DFT results

Li7CuF8 in Fm-3m by r²SCAN -> net moment 0.00 μB/atom
orthorhombic NiGe in #62 by r²SCAN -> net moment 0.00 μB/atom
ScIrMo4O12 in Cmm2 by r2SCAN+U (remark: the magnetic order is undecided) -> net moment 0.33 μB/atom
ZrNb7In20 in Amm2 by r²SCAN -> net moment 0.00 μB/atom
tetragonal TaTi4Ge3 in #140 by r²SCAN -> net moment 0.00 μB/atom
rhombohedral Zn2Ca4Sr2As2Se5 in #166 by r2SCAN+rVV10 -> net moment 0.00 μB/atom
rhombohedral TaBiLi2O6 in #148 by r2SCAN+rVV10 -> net moment 0.00 μB/atom
SnSiO4 in Cc by r²SCAN -> net moment 0.00 μB/atom